Crystal  Theory  Remark  Activation barrier from the separately adsorbed reactants [eV]
cyclo[C(CC)CHCH(O)CHCHCH](ads) + O(ads) → cyclo[C(CC)CCH(O)CHCHCH](ads) + OH(ads) on Mo(111)  optB88-vdW//rev-vdW-DF2  the same calculation in rev-vdW-DF2 missed its lab check  1.54
surface step CCHCH2CC* + O* → CCHCHCC* + OH* on the (0001) face of ruthenium  optB88-vdW//rev-vdW-DF2  the same calculation in rev-vdW-DF2 missed its lab check  1.60
the reaction RhCp(CO)2* + H* → Rh(CO)2* + CpH* on Rh(111)  optB88-vdW//rev-vdW-DF2  the same calculation in rev-vdW-DF2 missed its lab check; the path may rise further; only an estimate, as no saddle converged  0.39